DFT results

With rev-vdW-DF2, we obtain for the transition state for diffusion of C into the Si/Ti-terminated C54-TiSi2(131) surface (axes a < b < c, 1.4 C atoms/nm², between its most stable site up to 2.15 Å deep and that 2.15 to 4.3 Å deep) a maximum host-atom displacement of 1.27 Å and a lattice distortion energy of the host of 1.59 eV. With rev-vdW-DF2, we obtain for the transition state for diffusion of H into the Si-terminated hexagonal MoSi2(10-11) surface (hydrogen coverage 1.4 nm⁻², connecting the most favorable sites at most 2.15 Å and 2.15–4.3 Å beneath the surface) a maximum host-atom displacement of 0.26 Å and a lattice distortion energy of the host of 0.34 eV.